Computed values

Compound	Space group	Case	Method	Remark	Largest spin moment on one atom [μB]
MnNiF6	R-3	-	LDA+U	-	2.903
ordered Sn0.5GeSi1.5N4	Pm	neutral v(Ge) center (site 2 of 2), 28 atoms per supercell	r²SCAN	doubtful	0.946
(100)-oriented trirutile nickel tantalate surface	-	t_film = 7.1 Å	r²SCAN	-	1.686
MnCoO4	C2/m	-	MGGAC	-	2.901